Computed values

[DFT-LDA] K6F4BrCl [C2/m, monoclinic] (remark: doubtful: it includes the strain energy of another functional's geometry): excess enthalpy over a mechanical mixture of Immm K3F2Br and Immm K3F2Cl = 2.197 meV atom⁻¹